Computed values

We ran DFT-PBEsol on Au4C3 in R-3m, rhombohedral (at p = 2.5 GPa) and found that its mean atomic volume is 13.8 Å3/atom.

We ran GW (G0W0 from PBE) on rocksalt magnesium selenide in Fm-3m, cubic and found that its calculated band gap is 2.91 eV. In experiments on MgSe (zincblende, F-43m), the band gap is 4.0 eV.

When Ni2Pt2GeSi3 in Pm, monoclinic is calculated with SevenNet-0 (machine-learned potential) (remark: without LO-TO splitting), the highest-frequency Γ mode without LO–TO splitting is 358 cm^-1.

When a 2D sheet of SnSb2Te4 (+1.2% in-plane biaxial strain) is calculated with hybrid DFT (HSE06), the calculated minimum direct energy gap is 1.028 eV.